Computed values

slab model of the orthorhombic Pca21 ZrO₂ (100) surface (free-standing, 6 cation layers), polar axis c, with 1 × (O replaced by NH) on each face per 26 Å² cell by r2SCAN+rVV10 (remark: not checked against measurements) -> surface energy σ (mean of both faces, relative to the crystal and free NH3 and H2O at 0 K) 2.45 J/m², energy above the monoclinic bulk (space group P21/c), with NH₃ and H₂O referenced to the free molecules at 0 K 689.8 meV per cation, energy of the uncleaved crystal above the bulk monoclinic phase (space group P21/c) 34.8 meV per cation, E_sub per O replaced by NH (referenced to the clean slab, NH₃ consumed, H₂O formed, negative if favored) 1.093 eV
formation of Zr(SiH₂F)F₃ from ZrF₄ and SiH₂ via gas-phase insertion by ωB97X-D3(BJ) -> Zr Hirshfeld charge (product) 0.89 e, Si Hirshfeld charge (product) 0.24 e
amorphous indium gallium zinc oxide with an atomic ratio of In:Ga:Zn = 1:1:4, O atom (bonded to 1 In and 3 Zn; 3.65 Å from the defect) at an O vacancy holding one H (charge -1; as H on metal; the missing O was bonded to 4 Zn; nearest metals Zn at 1.1 Å, Zn at 1.6 Å, Zn at 2.2 Å, Zn at 3.2 Å and Zn at 3.3 Å) by DFT (r2SCAN) (remark: such values missed their lab check; a learned potential made the glass; metals trap two of the electrons, and in HSE06 such forms are almost never as stable as charge +1; includes a lasting rearrangement of the glass) -> nuclear quadrupole coupling constant C_Q of ¹⁷O 1.68 MHz, asymmetry ηQ of the quadrupole coupling tensor 0.48
appearance of Br⁺ from gaseous WBr₃ under electron impact (co-products: WBr₂ + 2 e⁻) by B2GP-PLYP-D3(BJ)//ωB97X-D3(BJ) (remark: not checked against measurements) -> thermochemical onset at 0 K 15.60 eV
the gas-phase reaction SiH3(iPr) → SiH4 + propene by PBE0-D3(BJ) (remark: not checked against measurements) -> Δ‡H at 298 K (one step) 317.7 kJ/mol, molar entropy of activation for one step at 298 K and 1 bar -6 J/(mol K)
a-Al₂O₃ (7.2 OH/nm²), MoCl5 adsorbed on a full inhibitor layer of butanoic acid (bound by nPrCOOH + OH* → C4H7O2* + H2O; 4.5 per nm²), less one molecule per cell,, 1.11 nm² cell, gas at 10 Pa by transition-state theory on optB88-vdW//r2SCAN+rVV10 (remark: not checked against measurements; one patch of a glass that a learned potential made; the reference layer relaxed to a lower form; the slab has a lower form; with estimated vibrations) -> log10 of the fractional coverage of physisorbed or chemisorbed intact molecules in equilibrium with the gas at 400 °C, not counting reactions -1.4
the reaction CCN* → CN* + C* on Si-terminated tetragonal WSi2(112) by r2SCAN+rVV10//rev-vdW-DF2 (remark: the same calculation in rev-vdW-DF2 missed its lab check) -> forward barrier Ea,fwd, referenced to the adsorbed reactant 1.87 eV
H-atom loss on electron ionization of gaseous SnH₂F (products: SnHF⁺ + H + 2 e⁻) by r2SCAN-D4//ωB97X-D3(BJ) (remark: not checked against measurements) -> thermochemical onset at 0 K 10.87 eV
amorphous Ga-Zn oxide (Ga:Zn = 1:1), Ga atom (neighbours O at 1.82, 1.83 and 1.92 Å; nearest metal Ga at 3.11 Å; 1.88 Å from the defect) with the most spin in its sphere at an O vacancy (charge +1; the missing O was bonded to 2 Ga and 1 Zn; nearest metals Ga at 1.9 Å, Ga at 1.9 Å, Ga at 3.5 Å, Ga at 3.6 Å and Zn at 3.6 Å) by LAK on r2SCAN geometries (remark: not checked against measurements; a learned potential made the glass; the structure isn't a minimum in HSE06; the isotropic part lacks core polarization; this form is never the stable one in HSE06) -> isotropic ⁶⁹Ga hyperfine interaction A_iso 1533 MHz, ⁶⁹Ga hyperfine tensor eigenvalue closest to zero 1468 MHz, intermediate-magnitude principal value of the ⁶⁹Ga hyperfine tensor 1469 MHz, largest-magnitude principal value of the ⁶⁹Ga hyperfine tensor 1662 MHz
Sr-substituted polar orthorhombic ZrO₂ with Sr on 3.12% of cation sites and 1.56% of the O sites vacant to compensate it, (111) film at -1% biaxial strain, one quasi-random Zr31SrO63 cell, uniform polarization reversal with oxygen crossing the cation planes, through Pbcm by r2SCAN+rVV10 -> cell volume per cation at the saddle point 33.20 Å³, theoretical band gap Eg (at the transition state) 3.81 eV
Ga dangling bond (backed by three N) with added Cl near the interface of SiO2 on the polar faces of GaN, 0.7 Å into the GaN from interface 1, the Ga face, (0001), of GaN against SiO2 by HISS (remark: one site in one model; the site was built around H, so may be tight; a lower structure may be missing; the passivant also bonds to other atoms; not checked against measurements) -> E_bind of Cl (isolated-atom reference, positive = stable against loss of the atom), same charge +1 with and without the atom 0.58 eV, E_bind of Cl (isolated-atom reference, positive = stable against loss of the atom), same charge 0 with and without the atom 3.74 eV, chlorine binding energy referenced to the isolated atom (Fermi energy at the center of the GaN bandgap, positive if favorable) 2.28 eV, chlorine binding energy referenced to the isolated atom in the n-type limit (Fermi energy at the CBM of GaN, positive if favorable) 3.74 eV
single gas-phase pair of neutral Ge and Pd atoms, lowest electronic state found, head-on collision, by centre-of-mass energy by scalar-relativistic Hartree-Fock (remark: not checked against measurements) -> closest-approach distance at 1 eV 1.891 Å, closest-approach distance at 3 eV 1.778 Å, closest-approach distance at 10 eV 1.574 Å, closest-approach distance at 30 eV 1.356 Å, closest-approach distance at 100 eV 1.108 Å, closest-approach distance at 300 eV 0.870 Å
CoH adsorbed on Co/Si-terminated CoSi(100) by RPBE//rev-vdW-DF2 (remark: the same calculation in rev-vdW-DF2 missed its lab check) -> formation energy from bulk Co and gaseous H₂ 0.42 eV
R3m InGaZnO₄ with 2.78% of the O atoms replaced by F (1.4×10²¹ cm⁻³), crystal with Ga and Zn in separate layers, periodic array of neutral dopants, site beside 1 Ga and 3 Zn, at the undoped r2SCAN lattice, site symmetry m, no spin-orbit coupling by HSE06 on r2SCAN geometries (remark: not checked against measurements; another form is close in energy, and other methods may prefer it) -> electron Fermi energy referenced to the conduction band edge 1.362 eV
reaction HONO(g) → N(OH)(g) + O(g), parent molecule: nitrous acid by CCSD(T)//ωB97X-D3(BJ) (remark: not checked against measurements) -> 0 K bond dissociation energy 5.44 eV
perovskite SrTiO3 with 1 Hf for Ti in 4 formula units, (111) film at +2% biaxial strain, space group P1, pseudocubic axes a ≤ b ≤ c by DFT-LDA (remark: not checked against measurements; for one orientation of the dopants) -> a-axis lattice constant 3.926 Å, b-axis lattice constant 3.929 Å, c 3.955 Å, volume per f.u. 60.98 Å³, average cation–anion–cation bond angle between linked octahedra 165.4 deg, largest deviation of α, β or γ from 90° 1.6 deg